compound & space group & functional & result \\
\hline
In4As3S & I-42m, tetragonal & r2SCAN+rVV10 & unscreened Drude plasma energy 3.38 eV; minimum unscreened plasma energy over polarizations 3.15 eV; lowest plasmon energy ħω_pl 1.23 eV; energy width of the transparent range above the plasmon 1.00 eV; absorptance averaged over the solar spectrum in the opaque limit 66 %; visible light transmittance of a 10 nm film 70 % \\
CsNpWO6 & Imma, orthorhombic & r2SCAN+U & average Bader volume of Cs 39.7 Å3; average Bader volume of Np 15.1 Å3; average Bader volume of W 8.5 Å3; average Bader volume of O 15.6 Å3 \\
TaTe2Br2 & C2/m, monoclinic & HSE & calculated smallest valence-to-conduction band separation at the same k-point 0.64 eV; calculated band gap including spin-orbit coupling 0.48 eV; calculated minimum vertical band gap in the presence of SOC 0.67 eV \\
TlUOsO6 & Imma, orthorhombic & r²SCAN & separation of the two highest valence bands in the VBM spin channel 0.05 eV \\